Calculated properties

Sn2Al4NiY (No. 166) / DFT-PBEsol / softest optical mode frequency at q = 0 (negative if unstable): 72.11 1/cm